Computed values

Calculations on Ge on Ga's site next to Li on Ga's site in wurtzite GaN (space group P63mc) (in its lowest form at each charge) with hybrid DFT (HSE06) (remark: not checked against measurements) yield a ΔE_form at ε_vol = -1.5% (hydrostatic), q = -1, E_F at VBM of -12 meV, a ΔE_form at ε_vol = +1.5% (hydrostatic), q = -1, E_F at VBM of 3 meV, a change in defect formation energy at -2% biaxial strain in the (001) plane for charge state -1, with the Fermi level at the VBM of -103 meV, a change in defect formation energy at +2% biaxial strain in the (001) plane for charge state -1, with the Fermi level at the VBM of -112 meV, a strain-induced shift in formation energy for the lowest-energy defect orientation, uniaxial stress along [100], -1% strain, q = -1, E_F = E_VBM of -51 meV and a strain-induced shift in formation energy for the lowest-energy defect orientation, uniaxial stress along [100], +1% strain, q = -1, E_F = E_VBM of -30 meV.
Calculations on Mg segregated at the fcc Rh Σ5 (310)[001] symmetric tilt GB (substituting for Rh, 1.09 solute atoms per nm²) with PBEsol + Landauer transport (remark: the same calculation in r2SCAN missed its lab check on pure metals' clean boundaries; may not be converged) yield a solute contribution to the specific grain boundary resistance of -0.026 fΩ m², a specific resistance of 0.517 fΩ m², a mean electron reflection probability of 54.9 % and a Landauer conductance per unit area of 1.060 ×10¹⁵ S/m².
Calculations on an O atom (bonded to 2 In and 2 Zn; 3.42 Å from the defect) at an O vacancy holding two H (charge +2; as one H on metal and a hydroxyl; the missing O was bonded to 1 In and 2 Zn; nearest metals Zn at 1.7 Å, In at 2.1 Å, Zn at 2.5 Å, In at 3.4 Å and In at 3.5 Å) in amorphous InZnO_x (In/Zn = 2/1) with DFT (r2SCAN) (remark: such values missed their lab check; a learned potential made the glass; the sign means little, as η is near 1) yield a C_Q(¹⁷O) of 3.28 MHz and a quadrupolar asymmetry of 0.95.
With hybrid DFT (HSE06), we obtain for interstitial F in amorphous In-Ga oxide (In:Ga = 3:1) (at a site where it rests at charge -1 as a fluoride ion, with F bonded to In at 2.06 Å, In at 2.17 Å, Fermi level at the conduction band minimum, against ½F2) (remark: a learned potential made the glass; not checked against measurements; one site in one model; includes a lasting rearrangement of the glass) an E_f (q = -1) of -2.88 eV.
With hybrid DFT (HSE06), we obtain for the (Ga_Si + Ga_Si) complex in Si-I (net spin 0 μB at charge 0 and 1 μB at charge -1) a ΔQ in the one-dimensional configuration coordinate diagram (0/-1) of 2.78 amu^½ Å and a largest atomic displacement between the 0 and -1 charge states of 0.23 angstrom.
Calculations on the gas-phase dissociative electron attachment e⁻ + CoH(cod) → CoH⁻ + cod (cod: 1,5-cyclooctadiene) with PBE0-D3(BJ)//ωB97X-D3(BJ) (remark: not checked against measurements; a ground state's spin is unsure) yield a thermochemical threshold at 0 K of 1.04 eV.
Calculations on Au_Al in alpha-Al2O3 (net spin 1 μB at charge +1 and 2 μB at charge 0) with HISS (remark: such barriers missed their lab check, and real ones can be far lower) yield a Marcus hole-capture barrier, q = 0 of 0.32 eV.
With PBEsol on r²SCAN+rVV10 geometries, we obtain for an isolated slab with 8 metal-atom layers built from bulk P21/c Hf0.5Zr0.5O2 in the (011) orientation (Hf and Zr in alternate planes, with 3 HF taken up on each face per 38 Å² cell) (remark: not checked against measurements) a γ_surf (mean of both faces, relative to the crystal and free HF at 0 K) of -0.86 J m-2, a total energy referenced to the bulk monoclinic (P21/c) crystal and isolated HF molecules at T = 0 K of -253.5 meV per cation and an adsorption energy per HF relative to the bare film (negative if favorable) of -1.895 eV.
Calculations on a Ga atom (with a share of the trapped electrons; neighbours O at 1.83, 1.99 and 1.99 Å; nearest metal Zn at 2.52 Å; 3.05 Å from the defect) at interstitial H (charge -1; as a hydroxyl; nearest metals Zn at 2.3 Å, Zn at 2.5 Å, Zn at 2.6 Å, Zn at 2.6 Å and Ga at 2.8 Å) in amorphous GaZnO_x (Ga/Zn = 1/1) with r²SCAN ΔSCF (remark: not checked against measurements; a learned potential made the glass; metals trap two of the electrons; without the cell's charged background, about 0.2 eV higher per unit of positive charge) yield a Ga 2p core-level binding energy shift relative to the Ga average in the defect-free film of -0.62 eV.
Calculations on gaseous Mo(NH2)2 (name: diamidomolybdenum) with binary-encounter-Bethe (BEB) theory on G0W0 levels//ωB97X-D3(BJ) (remark: not checked against measurements) yield a maximum total electron-impact ionization cross section of 12.7 Å² and a peak position of the electron-impact ionization cross section of 68 eV.
With DD-PBE0 on HSE06 geometries, we obtain for Zn_Y in bixbyite Y2O3 (charge +1, spin 1, on the Y site with 6 O at a mean 2.28 Å, about C2 symmetry, nucleus: Y with 6 O at 2.23 to 2.36 Å, 2.36 Å from the atom with the most spin, mean of 2 alike) (remark: a lower, rearranged state exists) a net spin within the atom's Voronoi cell of -0.006 electrons.
Calculations on the transition state of the gas-phase ligand exchange Nb(N(CH3)2)5 + SiH2Cl2 → Nb(N(CH3)2)4Cl + SiH2ClN(CH3)2 (singlet path) with ωB97X-D3(BJ) yield a breaking niobium–nitrogen bond distance of 2.42 angstrom, a MBO(Nb–N) for the breaking bond of 0.39, a breaking silicon–chlorine bond distance of 2.21 angstrom, a MBO(Si–Cl) for the breaking bond of 0.74, a d(Nb–Cl) of the forming bond of 2.74 angstrom and a forming-bond Nb-Cl Mayer BO of 0.55.